Relaxed structures from a DFT study of these cases:
- a Si dangling bond (backed by three N) with added F near the interface of Si3N4 on GaN(1-100)
- a Si dangling bond (backed by three N) near the interface of Si3N4 on GaN(1-100)

They can include metastable forms and reference structures, such as a clean host or a free molecule. Learned potentials proposed many of the starting structures, and made any amorphous part.

A periodic cell (FGa80H17N150Si50), relaxed in r2SCAN:
298
Lattice="12.7344 0 0 0 10.3688 0 -0.7444 -0.0573 24.4299" pbc="T T T"
H 7.702 9.91 0
Ga 4.676 2.418 0.451
Ga 10.935 2.437 0.533
Ga 7.778 2.587 0.453
N 4.55 4.464 0.533
N 1.414 9.598 0.625
Ga 1.457 2.523 0.668
N 1.281 4.57 0.714
N 7.683 4.604 0.703
N 10.835 9.686 0.697
N 10.818 4.454 0.761
Ga 1.267 7.68 0.92
Ga 4.546 7.744 0.931
Ga 10.827 7.723 0.941
N 4.728 9.686 0.86
Ga 7.706 7.711 0.962
N 7.763 9.649 0.985
N 9.331 1.947 1.545
Ga 12.532 10.33 1.525
N 3.089 1.926 1.603
N 12.534 1.916 1.563
N 6.246 1.986 1.579
Ga 2.945 5.129 1.584
Ga 3.023 10.335 1.641
Ga 9.348 0.01 1.741
Ga 6.096 5.123 1.69
Ga 9.267 5.133 1.747
Ga 12.432 5.139 1.707
Ga 6.213 0.051 1.798
N 2.907 7.08 1.757
N 6.096 7.059 1.838
N 9.271 7.072 1.882
N 12.405 7.097 1.858
Ga 12.516 2.538 3.441
Ga 3.019 2.557 3.448
Ga 9.334 2.554 3.446
N 2.966 4.51 3.447
N 12.521 9.716 3.427
Ga 6.176 2.568 3.455
N 6.123 4.507 3.514
N 12.485 4.488 3.524
N 2.972 9.695 3.476
N 9.3 4.493 3.554
Ga 2.933 7.733 3.572
Ga 6.124 7.748 3.62
Ga 12.472 7.759 3.627
N 6.163 9.71 3.591
N 9.351 9.711 3.557
Ga 9.305 7.75 3.651
N 1.396 1.93 4.371
N 4.588 1.928 4.412
N 7.756 1.931 4.412
N 10.93 1.924 4.395
Ga 1.367 5.138 4.408
Ga 4.53 5.153 4.433
Ga 1.372 10.346 4.383
Ga 4.548 10.347 4.444
Ga 10.958 10.345 4.427
Ga 10.904 5.141 4.467
Ga 7.71 5.152 4.465
N 1.349 7.096 4.485
N 4.519 7.106 4.496
N 7.705 7.102 4.531
N 10.895 7.096 4.537
Ga 7.758 10.352 4.473
Ga 1.386 2.558 6.236
N 1.375 9.7 6.229
Ga 4.572 2.57 6.262
Ga 7.747 2.566 6.269
Ga 10.932 2.553 6.259
N 1.38 4.51 6.257
N 4.55 4.52 6.273
N 7.72 4.513 6.294
N 10.91 4.502 6.3
Ga 1.362 7.741 6.305
Ga 7.718 7.749 6.344
Ga 10.904 7.739 6.347
Ga 4.538 7.752 6.319
N 4.543 9.707 6.271
N 7.751 9.702 6.287
N 10.951 9.696 6.265
Ga 6.147 -0.014 7.165
N -0.198 1.917 7.185
N 2.973 1.933 7.184
N 6.155 1.94 7.21
N 9.343 1.921 7.194
Ga -0.215 5.135 7.195
Ga 9.31 5.141 7.226
Ga 2.964 5.154 7.205
Ga 6.135 5.16 7.223
N 2.949 7.107 7.223
N 6.124 7.113 7.245
N 9.304 7.094 7.247
N 12.509 7.09 7.22
Ga -0.194 10.332 7.188
Ga 2.949 10.347 7.178
Ga 9.353 10.337 7.174
Ga -0.189 2.535 9.046
Ga 2.984 2.584 9.032
Ga 9.346 2.552 9.048
N -0.207 4.486 9.031
Ga -0.24 7.725 9.043
Ga 2.954 7.757 9.046
N -0.178 9.68 9.023
N 2.962 9.712 9.011
N 6.152 9.725 8.976
N 9.346 9.68 8.984
Ga 6.164 2.593 9.065
N 2.987 4.532 9.051
N 6.146 4.535 9.06
N 9.294 4.499 9.063
Ga 9.285 7.726 9.077
Ga 6.133 7.77 9.075
Ga 4.569 0.034 9.871
Ga 7.757 -0.017 9.871
Ga 10.913 5.095 9.944
N 10.892 7.047 9.935
N 1.354 7.092 9.944
Ga 10.939 10.289 9.906
N 1.421 1.908 9.988
N 7.762 1.946 9.995
N 10.95 1.875 9.963
N 4.556 1.992 10.008
Ga 1.381 5.133 9.96
Ga 4.578 5.176 10.014
Ga 7.711 5.156 10.04
N 4.536 7.128 9.982
N 7.694 7.107 10.037
Ga 1.399 10.323 9.992
N 7.762 9.687 11.638
N 4.621 9.782 11.644
N 10.904 4.4 11.745
Ga 1.301 7.736 11.749
N 10.956 9.586 11.685
Ga 1.464 2.525 11.83
Ga 10.978 2.459 11.818
N 1.413 4.47 11.782
Ga 10.836 7.645 11.757
Ga 4.495 7.824 11.782
Ga 7.804 2.6 11.857
Ga 4.571 2.675 11.871
N 4.615 4.622 11.88
N 7.663 4.551 11.901
Ga 7.655 7.764 11.895
N 1.438 9.694 11.853
Ga 6.233 0.052 12.548
N 6.179 1.973 12.65
N -0.299 6.958 12.625
Ga 9.368 10.151 12.612
N -0.092 1.853 12.743
Ga -0.232 4.961 12.7
N 2.863 7.106 12.703
Ga 3.144 -0.03 12.766
N 9.389 1.739 12.782
Ga 9.338 4.965 12.781
Ga 2.949 5.171 12.76
N 9.275 6.946 12.764
Ga -0.224 10.247 12.751
N 6.007 7.375 12.939
N 3.039 1.932 12.977
Ga 6.13 5.304 13.04
H 6.173 2.153 13.656
N 3.849 9.176 14.15
H 11.973 9.902 14.14
Si 2.676 7.989 14.225
N 8.985 9.213 14.201
N -0.315 4.047 14.341
Si -0.292 7.409 14.292
Si -0.105 2.388 14.448
N 9.301 3.89 14.362
N 3.176 4.355 14.413
Si 9.286 7.553 14.442
Si 5.464 8.565 14.365
N 6.386 9.976 14.377
Si 9.585 2.2 14.503
Si 2.914 2.67 14.646
N 1.06 8.447 14.596
N 6.031 5.004 14.987
N 10.89 7.508 14.96
N 11.171 1.786 15.122
Si 7.9 10.051 15.185
N 1.4 2.161 15.385
N 0.3 6.279 15.417
Si 4.489 4.425 15.518
N 8.43 6.333 15.492
H 11.172 0.868 15.553
N 8.585 1.248 15.62
N 2.876 7.163 15.695
N 4.271 2.657 15.809
Si 9.182 4.692 15.846
Si -0.357 4.819 15.847
N 5.581 7.584 15.766
H 10.946 7.289 15.948
Si 6.772 6.313 16.04
Si 1.27 7.454 16.084
H 7.328 3.527 16.425
N 10.778 4.845 16.507
N 7.728 9.043 16.537
Si 4.195 7.113 16.683
H 6.751 8.825 16.692
N 2.195 0.136 16.885
N 8.245 3.581 16.872
N 4.288 5.378 16.977
Si 1.597 1.788 17.133
H 1.561 4.894 17.144
N 0.639 4.482 17.234
Si 8.645 1.907 17.292
Si 4.412 2.248 17.476
N 0.758 8.069 17.524
H 9.882 9.824 17.598
Si 0.991 9.753 17.83
N 6.627 6.256 17.916
N 12.004 9.963 17.936
N 4.751 0.602 18.042
Si 8.515 9.489 17.964
N 2.836 2.525 18.147
Si 10.868 5.329 18.116
N 3.836 8.12 18.086
Si 3.365 9.893 18.095
N 5.617 3.29 18.24
N 7.727 0.712 18.286
N 0.221 1.999 18.27
N 10.092 2.137 18.28
Si 5.377 5.092 18.254
N 10.927 7.018 18.295
Si 12.068 8.223 18.454
H 5.229 8.689 18.622
Si 11.474 1.059 18.709
Si 0.365 3.696 18.737
F 2.236 6.251 18.796
Si 6.21 0.266 19.005
N 9.336 5.138 18.978
N 8.541 8.101 19.006
N 6.105 8.961 19.089
N 2.043 9.852 19.226
N 11.575 4.223 19.252
Si 6.948 7.513 19.262
Si 9.96 3.528 19.422
Si 9.588 6.837 19.407
Si 3.457 7.043 19.455
N 4.712 5.833 19.702
Si 5.805 2.752 19.904
Si 2.754 2.858 19.88
H 7.509 4.343 19.888
N 1.542 4.111 19.957
N -0.169 8.369 20.068
N 11.026 0.456 20.365
N 6.035 1.145 20.502
N 4.32 3.239 20.509
Si 1.455 8.928 20.512
N 6.957 3.835 20.584
N 2.795 7.831 20.819
N 9.451 2.836 20.943
N 2.127 1.785 21.033
H 12.074 3.347 20.964
N 9.997 6.864 21.032
N 6.87 7.244 20.984
Si 4.766 4.78 21.115
Si 11.853 9.503 21.166
H 10.691 6.146 21.261
H 7.07 6.296 21.274
H 2.797 1.143 21.436
Si 1.733 4.958 21.479
Si 10.614 1.707 21.563
N -0.636 2.522 21.552
N 0.676 9.768 21.811
Si 8.02 3.232 21.882
N 3.336 5.186 21.882
Si 0.953 2.309 22.163
Si 5.88 0.999 22.295
N 1.147 6.378 22.363
Si 9.778 7.82 22.397
Si 6.917 8.269 22.438
H 11.551 3.887 22.486
Si 2.599 7.454 22.514
N 10.969 9.055 22.54
N 8.503 9.026 22.641
N 1.205 3.904 22.69
N 5.57 4.842 22.686
N 5.733 9.585 22.683
N 7.108 2.099 22.904
N 8.437 4.604 22.86
N 11.439 4.834 22.872
N 2.671 9.178 23.117
N 10.13 1.319 23.201
N 4.416 1.253 23.3
Si 0.317 5.188 23.442
Si 4.06 5.283 23.433
Si 9.82 10.018 23.39
Si 1.195 10.068 23.389
Si 6.98 5.331 23.525
Si 4.173 9.918 23.534
N 1 1.375 23.573
Si 9.94 5.152 23.59
N 6.88 7.029 23.643
N 9.883 6.815 23.745
N 3.73 6.917 23.679
H 0.006 6.797 24.1

A periodic cell (FGa80H17N150Si50), relaxed in HSE06:
298
Lattice="12.7344 0 0 0 10.3688 0 -0.7444 -0.0573 24.4299" pbc="T T T"
Ga 4.681 2.419 0.455
Ga 10.938 2.438 0.529
Ga 7.783 2.594 0.453
N 4.556 4.467 0.53
N 1.424 9.604 0.621
Ga 1.464 2.527 0.662
N 1.29 4.576 0.706
N 7.688 4.609 0.699
N 10.843 9.691 0.691
N 10.825 4.457 0.752
Ga 1.278 7.684 0.915
Ga 4.55 7.749 0.933
Ga 10.834 7.725 0.929
N 4.733 9.689 0.856
Ga 7.712 7.711 0.963
N 7.767 9.65 0.979
N 9.336 1.949 1.543
Ga 12.539 10.334 1.52
N 3.093 1.93 1.601
N 12.54 1.919 1.557
N 6.252 1.99 1.58
Ga 2.951 5.133 1.581
Ga 3.028 10.338 1.638
Ga 9.353 0.011 1.735
Ga 6.101 5.127 1.686
Ga 9.276 5.137 1.738
Ga 12.439 5.144 1.696
Ga 6.22 0.053 1.794
N 2.913 7.084 1.757
N 6.102 7.063 1.839
N 12.412 7.102 1.849
N 9.281 7.076 1.877
Ga 12.52 2.54 3.436
Ga 3.022 2.559 3.447
Ga 9.338 2.556 3.444
N 2.97 4.513 3.444
N 12.526 9.719 3.423
Ga 6.18 2.571 3.456
N 6.127 4.51 3.51
N 9.305 4.496 3.547
N 12.49 4.492 3.515
N 2.977 9.699 3.474
Ga 2.937 7.735 3.572
Ga 6.129 7.751 3.621
Ga 9.311 7.751 3.647
Ga 12.477 7.76 3.62
N 6.167 9.714 3.587
N 9.355 9.715 3.552
N 1.399 1.932 4.369
N 4.591 1.931 4.411
N 7.761 1.933 4.411
N 10.935 1.927 4.392
Ga 1.37 5.139 4.405
Ga 4.535 5.154 4.432
Ga 1.376 10.347 4.381
Ga 4.552 10.349 4.442
Ga 10.962 10.347 4.423
Ga 10.909 5.141 4.462
Ga 7.716 5.153 4.462
N 1.352 7.099 4.482
N 4.523 7.108 4.495
N 7.712 7.105 4.528
N 10.901 7.098 4.533
Ga 7.763 10.353 4.471
Ga 1.387 2.559 6.235
N 1.376 9.702 6.228
Ga 4.573 2.57 6.261
Ga 7.751 2.566 6.269
Ga 10.935 2.553 6.258
N 1.381 4.512 6.255
N 4.553 4.522 6.272
N 7.724 4.514 6.291
N 10.913 4.503 6.296
Ga 1.364 7.741 6.304
Ga 7.722 7.748 6.342
Ga 10.908 7.738 6.344
Ga 4.541 7.752 6.319
N 4.546 9.709 6.269
N 7.754 9.704 6.285
N 10.953 9.698 6.263
Ga 6.15 -0.015 7.165
N -0.197 1.918 7.187
N 2.974 1.934 7.184
N 6.158 1.941 7.208
N 9.347 1.923 7.193
Ga -0.214 5.134 7.195
Ga 9.314 5.14 7.225
Ga 2.965 5.154 7.204
Ga 6.139 5.159 7.222
N 2.951 7.108 7.222
N 6.127 7.114 7.244
N 9.308 7.094 7.246
N 12.511 7.09 7.22
Ga -0.193 10.332 7.188
Ga 2.951 10.347 7.176
Ga 9.356 10.337 7.174
Ga -0.19 2.533 9.049
Ga 2.983 2.582 9.033
Ga 9.348 2.551 9.049
N -0.208 4.485 9.032
Ga -0.24 7.723 9.044
Ga 2.954 7.754 9.045
N -0.18 9.68 9.024
N 2.962 9.711 9.008
N 6.154 9.725 8.975
N 9.348 9.68 8.984
Ga 6.165 2.591 9.065
N 2.985 4.531 9.05
N 6.147 4.535 9.059
N 9.296 4.499 9.063
Ga 9.288 7.724 9.077
Ga 6.134 7.768 9.074
Ga 4.569 0.032 9.868
Ga 7.76 -0.019 9.872
Ga 10.913 5.093 9.948
N 10.893 7.047 9.939
N 1.354 7.092 9.947
Ga 10.938 10.287 9.911
N 1.42 1.907 9.991
N 7.763 1.945 9.995
N 10.95 1.874 9.969
N 4.556 1.991 10.006
Ga 1.38 5.131 9.961
Ga 4.578 5.175 10.012
Ga 7.712 5.154 10.041
N 4.536 7.127 9.981
N 7.696 7.106 10.037
Ga 1.399 10.321 9.991
N 7.765 9.684 11.638
N 4.618 9.78 11.639
N 10.952 9.585 11.692
Ga 1.462 2.522 11.836
Ga 10.977 2.456 11.827
N 10.903 4.398 11.751
N 1.409 4.466 11.784
Ga 10.837 7.642 11.763
Ga 1.3 7.733 11.753
Ga 4.49 7.823 11.781
Ga 7.801 2.595 11.858
Ga 4.568 2.67 11.871
N 7.662 4.548 11.903
N 4.614 4.617 11.878
Ga 7.656 7.762 11.894
N 1.437 9.692 11.853
Ga 6.23 0.046 12.54
N 6.177 1.967 12.645
N -0.297 6.955 12.629
Ga 9.364 10.145 12.623
Ga -0.233 4.957 12.706
N 2.862 7.098 12.7
N 9.384 1.737 12.789
N -0.093 1.853 12.752
Ga 9.335 4.959 12.787
Ga 2.949 5.165 12.758
N 9.272 6.942 12.765
Ga -0.223 10.246 12.751
Ga 3.141 10.334 12.763
N 6.006 7.372 12.931
N 3.037 1.929 12.981
Ga 6.125 5.301 13.037
H 6.169 2.142 13.649
N 3.851 9.163 14.131
H 11.976 9.885 14.146
Si 2.68 7.979 14.223
N 8.97 9.198 14.209
Si -0.29 7.408 14.295
Si 5.463 8.554 14.347
N 9.3 3.885 14.369
N -0.315 4.047 14.351
N 3.179 4.351 14.409
Si 9.282 7.541 14.442
N 6.378 9.969 14.366
Si 9.584 2.195 14.508
Si -0.105 2.388 14.457
N 1.064 8.44 14.596
Si 2.912 2.67 14.651
N 6.026 5.001 14.984
N 10.888 7.5 14.955
N 11.168 1.78 15.12
Si 7.882 10.043 15.185
N 1.4 2.157 15.394
N 0.297 6.284 15.426
H 11.174 0.862 15.545
Si 4.483 4.429 15.521
N 8.423 6.324 15.49
N 8.586 1.232 15.625
N 2.882 7.165 15.696
N 5.582 7.581 15.748
N 4.265 2.665 15.815
Si 9.178 4.686 15.853
Si -0.364 4.823 15.854
H 10.946 7.278 15.941
Si 6.76 6.309 16.03
Si 1.276 7.456 16.087
H 7.325 3.521 16.444
N 10.772 4.856 16.514
N 7.693 9.051 16.547
Si 4.205 7.125 16.689
H 6.72 8.793 16.674
N 2.217 0.129 16.902
N 8.247 3.563 16.875
N 4.284 5.384 16.974
Si 1.608 1.775 17.141
N 0.624 4.487 17.241
H 1.544 4.902 17.158
Si 8.646 1.889 17.291
Si 4.409 2.256 17.48
N 0.759 8.065 17.53
H 9.899 9.795 17.589
N 6.607 6.273 17.901
Si 1.017 9.744 17.851
N 12.022 9.963 17.948
N 4.771 0.616 18.034
Si 8.524 9.48 17.951
Si 10.863 5.339 18.125
N 3.859 8.118 18.079
Si 3.417 9.862 18.098
N 2.835 2.529 18.151
N 5.612 3.304 18.243
Si 5.371 5.102 18.248
N 7.726 0.679 18.298
N 0.227 1.996 18.275
N 10.087 2.121 18.283
N 10.906 7.034 18.31
Si 12.07 8.226 18.461
Si 11.486 1.057 18.714
Si 0.356 3.691 18.737
F 2.259 6.243 18.818
Si 6.2 0.29 19.023
N 9.329 5.136 18.973
N 8.465 8.086 18.962
N 11.562 4.216 19.247
N 2.078 9.843 19.232
Si 6.865 7.524 19.273
Si 9.951 3.523 19.414
Si 9.537 6.843 19.388
Si 3.478 7.065 19.433
N 6.045 9.021 19.411
N 4.746 5.866 19.703
Si 5.785 2.781 19.91
Si 2.744 2.87 19.877
H 7.502 4.355 19.893
N 1.527 4.113 19.96
N -0.152 8.377 20.07
H 5.392 8.96 20.187
N 11.041 0.466 20.368
N 6.008 1.185 20.509
N 4.302 3.28 20.503
Si 1.474 8.93 20.516
N 6.949 3.85 20.588
N 2.822 7.841 20.816
N 9.443 2.834 20.937
N 2.125 1.793 21.029
H 12.073 3.346 20.956
N 9.965 6.886 21.01
N 6.874 7.234 20.999
Si 4.767 4.809 21.113
H 10.671 6.177 21.221
Si 11.867 9.51 21.165
H 6.997 6.275 21.284
H 2.791 1.148 21.429
Si 1.737 4.965 21.475
Si 10.614 1.713 21.562
N -0.64 2.536 21.564
N 0.688 9.769 21.813
Si 8.015 3.237 21.879
N 3.34 5.23 21.878
Si 0.954 2.316 22.159
Si 5.88 1.014 22.299
N 1.153 6.381 22.359
Si 9.774 7.827 22.387
Si 6.933 8.269 22.444
H 11.566 3.905 22.477
Si 2.616 7.438 22.503
N 10.967 9.06 22.526
N 8.508 9.032 22.65
N 1.218 3.91 22.686
N 5.57 4.854 22.683
N 5.736 9.59 22.667
N 7.109 2.109 22.908
N 8.441 4.604 22.859
N 11.45 4.846 22.869
N 2.682 9.174 23.111
N 10.128 1.321 23.198
N 4.425 1.252 23.306
Si 0.327 5.193 23.438
Si 4.065 5.292 23.435
Si 9.828 10.02 23.385
Si 1.21 10.071 23.387
Si 6.987 5.334 23.523
Si 4.178 9.918 23.533
N 1.012 1.379 23.568
Si 9.948 5.157 23.581
N 6.887 7.031 23.645
N 9.885 6.82 23.733
N 3.737 6.922 23.686
H 0.008 6.81 24.088
H 6.965 9.849 24.425
